r2SCAN predicts that Li on Ga's site next to interstitial Be in wurtzite GaN (P63mc) (net spin 1 μB at charge +1 and 0 μB at charge 0) (remark: it has rearranged away from the named sites; the same atoms are lower as another defect; one charge would lose its carrier to a band; depends on the cell's size; such barriers missed their lab check, and real ones can be far lower) has a classical thermal barrier for hole capture from the 1D configuration-coordinate model, starting charge state 0 of 0.14 eV.
rev-vdW-DF2 predicts that the decomposition HCOOH* → HCO* + OH* at 1.2 (EtCp) nm⁻² precoverage on Ir(111) (1.61 nm² surface supercell) (remark: this method missed its lab check on clean surfaces' barriers; the clean surface's cell may differ in width) has a transition-state energy relative to that on the clean surface, both referenced to the gas phase of -0.01 eV.
transition-state theory with Eckart tunneling on PBE0-D3(BJ)//ωB97X-D3(BJ) gives the gas-phase formation of BCl(CH3)2 and Si(CH3)4 from B(CH3)3 and SiCl(CH3)3 via ligand exchange (remark: not checked against measurements) a common logarithm of the high-pressure limiting rate coefficient in cm³ molecule⁻¹ s⁻¹ at 100 °C of -40.6, a common logarithm of the high-pressure limiting rate coefficient in cm³ molecule⁻¹ s⁻¹ at 200 °C of -35.3, a common logarithm of the high-pressure limiting rate coefficient in cm³ molecule⁻¹ s⁻¹ at 300 °C of -31.8 and a common logarithm of the high-pressure limiting rate coefficient in cm³ molecule⁻¹ s⁻¹ at 400 °C of -29.3.
r²SCAN-D4/SMD//B3LYP-D4 with 12 explicit outer waters predicts that [Pt(H2O)4]²⁺ + C10H12N2O8⁴⁻ ⇌ [Pt(C10H12N2O8)]²⁻ + 4 H2O (aq) (ligand, in any protonation state: ethylenediaminetetraacetate) (remark: the same calculation in ωB97M-V/SMD missed its lab check; the method's mean absolute error on like measurements is 2.9 log units) has a decadic logarithm of the complexation constant at 25 °C of 38.2.
TASK gives N on Si's site with added H near the interface of SiO2 on Si0.75Ge0.25(001) strained to Si (8.1 Å into the Si0.75Ge0.25 from interface 1) (remark: one site in one model; one charge is only metastable; the passivant doesn't stay bonded at the defect; the same calculation in HSE06 missed its lab check) a thermodynamic charge-state transition energy (+1/0) from the valence band top of Si0.75Ge0.25 of -0.80 eV.
r²SCAN + a Boltzmann size-effect model gives orthorhombic AlNi2Lu2 (Immm, No. 71) (orientation-averaged, single crystal, diffuse surface scattering (p = 0)) (remark: not checked against measurements; its bulk resistivity comes from a calculation that missed its lab check) a resistivity of a 5 nm wide square wire at 295 K of 61.6 μΩ cm, a resistivity of a 10 nm wide square wire at 295 K of 43.2 μΩ cm, a resistivity of a 20 nm wide square wire at 295 K of 34.0 μΩ cm and a resistivity of a 50 nm wide square wire at 295 K of 28.7 μΩ cm.
optB88-vdW//rev-vdW-DF2 gives OH adsorbed on Mo(110) precovered with 1.7 C6H6 per nm² (1.75 nm² cell) (remark: the same calculation in rev-vdW-DF2 missed its lab check on clean surfaces) a formation energy relative to H2O(g) and H2(g) of -1.35 eV.
PBEsol with a finer k-mesh on r²SCAN+rVV10 geometries predicts that (0001)-oriented WZ GaN between two shorted SrRuO3(001) electrodes terminated by RuO2 planes (8 cation monolayers thick, cubic perovskite SrRuO3 strained to fit the film, single domain) (remark: the same calculation in HSE06 missed its lab check; an electrode reconstructed; an interface reacted; a band edge may be pinned at the Fermi level; in GaN, electron barriers came out too high and hole barriers too low) has an electron barrier Φ_e at the interface with negative bound polarization charge of 1.26 eV, a Schottky barrier for electrons Φ_Bn (P toward the contact) of 0.18 eV, a hole barrier height for polarization directed away from the interface of 0.67 eV and a p-type Schottky barrier with polarisation pointing towards the interface of 1.75 eV.
r2SCAN gives a Zn atom (bonded to 5 O at 1.91 to 2.39 Å) in amorphous gallium zinc oxide with an atomic Ga:Zn ratio of 5:1 (undefected host, quenched structure no. 7) (remark: such values missed their lab check; a learned potential made the glass; the sign means little, as η is near 1) a ⁶⁷Zn NMR quadrupolar coupling parameter C_Q of -25.3 MHz and an asymmetry parameter η of the electric field gradient tensor of 0.93.
r²SCAN ΔSCF on r²SCAN+rVV10 geometries gives a Ti atom (in C4H12N2Ti; bonded to 2 N, and to 4 Cu of the surface) of the adsorbed product of the step Ti(NMe2)3* → Ti(NMe2)2* + NMe2* (earlier: Ti(NMe2)4 dissociates at its bond to NMe2) on clean Cu(111) surface (coverage = 1.14/nm2) (remark: not checked against measurements; the product may have lower forms; less sure for a transition metal in a compound) a core-level Ti 2p3/2 binding-energy shift (relative to Ti bonded to 4 N in gaseous Ti(NMe2)4, after adding the adsorbate-free surface's work function) of -0.95 eV, an initial-state part of the Ti 2p3/2 shift (relative to Ti bonded to 4 N in gaseous Ti(NMe2)4, after adding the adsorbate-free surface's work function) of 2.24 eV and a final-state (screening) part of the Ti 2p3/2 shift (relative to Ti bonded to 4 N in gaseous Ti(NMe2)4, after adding the adsorbate-free surface's work function) of -3.19 eV.
HSE06+D3(BJ)//r²SCAN+rVV10 predicts that a 2-atom Sn cluster on Si(111), with one CH3 on each top Si atom (lowest form found, unreacted with the surface) (remark: the same calculation in r2SCAN+rVV10 missed its lab check) has an energy gain per atom on clustering of isolated adatoms (positive if clustering is favorable) of 0.99 eV, a ΔE for detaching one adatom to infinite separation on the surface of 1.98 eV and a binding energy per atom relative to free atoms (positive = bound) of 1.47 eV.
r²SCAN+rVV10 predicts that (001)-oriented polar orthorhombic ZrO2 (space group Pca2_1) between short-circuited (110)-oriented molybdenum electrodes (8 cation planes thick, bcc Mo strained to fit the film, abrupt single-domain model, polarization counted from cubic fluorite, with 1/2 H added for each outermost cation at its top interface, polarized toward the top interface, planes counted from the interface that the polarization points away from) (remark: not checked against measurements) has an average Bader charge of the cations in cation plane 1 of 2.45 e, an average Bader charge of the cations in cation plane 2 of 2.68 e, an average Bader charge of the cations in cation plane 3 of 2.68 e, an average Bader charge of the cations in cation plane 4 of 2.68 e, an average Bader charge of the cations in cation plane 5 of 2.68 e and an average Bader charge of the cations in cation plane 6 of 2.68 e.
r2SCAN predicts that Pt2Si (I4/mmm) (in tension along [100], other stresses relaxed) (remark: this method missed its lab check; the crystal gives way abruptly) has an ideal tensile strength σ_ideal at the first Cauchy stress maximum of 14.2 GPa.
HSE06-D3(BJ)//r²SCAN+rVV10 predicts that the reaction Pb(NH3)* + 2 F* → Pb vacancy + PbF2(NH3)(g) at a top Pb atom (originally bonded to 7 F) on β-PbF2(111) (1.35 nm² cell) (remark: not checked against measurements; the vacancy's form may be peculiar to r2SCAN+rVV10) has an energy required for desorption of the etch product of 2.87 eV.
r²SCAN with half a core hole predicts that an O atom (neighbours Ga at 1.91 Å (which has 3 O), Zn at 2.00 Å (4 O), Zn at 2.00 Å (4 O), Zn at 2.17 Å (4 O); 2.48 Å from the defect) at an O vacancy (charge 0; the missing O was bonded to 1 Ga and 3 Zn; nearest metals Ga at 1.4 Å, Zn at 1.7 Å, Zn at 2.0 Å, Zn at 2.3 Å and Zn at 3.4 Å) in amorphous Ga-Zn oxide (Ga:Zn = 1:5) (1 eV broadening, energy scale calibrated to ZnO's measured peak) (remark: such values missed their lab check; a learned potential made the glass) has an O K-edge absorption onset at a cross section of 0.25 Mb of 532.07 eV, a centroid energy of the O K-edge absorption spectrum between 528 and 548 eV of 538.69 eV, a 1st peak energy in O K-XANES (of 2 peaks) of 536.3 eV and an absorption peak position E_peak at the O K edge (peak 2 of 2) of 539.1 eV.
HISS + transition-state theory with a kT/h prefactor gives a Si dangling bond (backed by two Si and one Ge, a model of the Pb1 centre) near the interface of SiO2/Si0.5Ge0.5(001) strained to Si (1.0 Å into the Si0.5Ge0.5 from interface 1, total charge 0, reaction: Si• + NH3 → Si-NH2 + H) (remark: one path at one site in one model; the bonds that change differ from those named; the released atom ends up bonded, not free; not checked against measurements) a log10(k_f/s⁻¹) with zero-point energy correction at 125 °C of -8.3 and a log10(k_f/s⁻¹) with zero-point energy correction at 400 °C of 0.6.
ωB97M-V/SMD//B3LYP-D4 with no outer waters predicts that the aqueous [ReO2(C6H6O7)(OH)(H2O)] complex (distorted octahedral, singlet, ligand bound by 1 alcohol O and 1 carboxyl O, protonated at carboxyl O ×2; ligand, in any protonation state: citrate) has an IAO charge on Re of 2.24 e, an IAO charge on the citrate ligand of -0.93 e, a mean intrinsic atomic orbital (IAO) charge per oxo group of -0.54 e, an intrinsic atomic orbital (IAO) charge of the hydroxo ligand of -0.32 e, a net charge on the water ligand from IAO population analysis of 0.09 e and a q_IAO(most positive H) of 0.436 e.
r²SCAN+rVV10//rev-vdW-DF2 gives dissociative splitting of N2(ads) to 2 N(ads) over Al-terminated NiAl (100) (remark: the same calculation in rev-vdW-DF2 missed its lab check) an activation energy from the adsorbed reactant of 0.96 eV and an E_a,app (from the gas-phase reactant) of -0.13 eV.
HSE06 predicts that barium on the zirconium site in ordered Hf0.5Zr0.5O2 (P2_1, No. 4) (ordered phase of the alloy) (remark: this charge state isn't settled) has a distance between Ba and its nearest neighbor O in the -2 charge state of 2.32 Å and a displacement of Ba from the lattice site in charge state -2 of 0.16 Å.
HSE06 predicts that strontium on the gallium site in beta-gallium sesquioxide (charge +2, spin 3/2, on the Ga site with 6 O at a mean 2.00 Å, about Cs symmetry, nucleus: Sr with 7 O at 2.33 to 2.76 Å, part of the defect, 2.38 Å from the atom with the most spin) (remark: a lower, rearranged state exists; a state with opposed spins is lower; the ground state is unsure; the isotropic part lacks core polarization) has an isotropic HFC of ⁸⁷Sr of -3.24 MHz and an axial hyperfine constant b(⁸⁷Sr) (with A∥ = a + 2b) of -1.48 MHz.
harmonic transition-state theory on r²SCAN+rVV10//rev-vdW-DF2 predicts that the reaction Rh(EtCp)(cod)* → Rh(cyclo[CH2CH2CHCHCH2CHCHCH])(EtCp)* + H* on Rh(111) precovered with 5.7 CO per nm² (1.57 nm² cell, cod: 1,5-cyclooctadiene) (remark: the same calculation in rev-vdW-DF2 missed its lab check on clean surfaces' barriers; the barrier may be too high, as the path starts above the reactants' lowest state; any barrier to entering the layer is left out; the slab's lower magnetic state isn't used; may be too fast, as any rise to the separated fragments isn't counted) has a log10 of the probability of reaction per impinging gas molecule at 300 °C, provided the layer does not block it of 0.0.
HSE06 on r²SCAN geometries predicts that an O atom (bonded to 2 In and 2 Zn; 3.33 Å from the defect) at interstitial H (charge -1; as H on metal; nearest metals Zn at 1.6 Å, In at 1.9 Å, In at 2.3 Å, Zn at 3.0 Å and Zn at 3.5 Å) in amorphous In-Ga-Zn-O (In:Ga:Zn = 3:1:1) (remark: such values missed their lab check; a learned potential made the glass; usually not the lowest form at this charge; the sign means little, as η is near 1) has a ¹⁷O quadrupolar coupling constant C_Q of -2.02 MHz.
r²SCAN+rVV10//rev-vdW-DF2 predicts that SiH3SiHSiH3 adsorbed on the Si-terminated (011) surface of MnP-type RhSi (axes b < a < c) with 12.6 Si per nm² adsorbed beforehand (1.58 nm² surface supercell) (remark: the same calculation in rev-vdW-DF2 missed its lab check on clean surfaces; the search may have missed a lower arrangement of the layer) has a formation energy relative to SiH4(g) and H2(g) of -0.94 eV.
B3LYP-D4/C-PCM gives the first intermediate in the aqueous cleavage of the Si-C bond of SiF3-CH2F (a cluster model of a low-k film, as made or after a plasma) by acid hydrolysis with H3O⁺ (3 further explicit waters, etchant at 1 mol/L, associative path; at this point: adduct) a Si–C(leaving group) distance of 1.884 Å, an interatomic distance between Si and O in the new bond of 1.903 Å and an angle between the newly formed bond and the leaving-group bond of 94 degrees.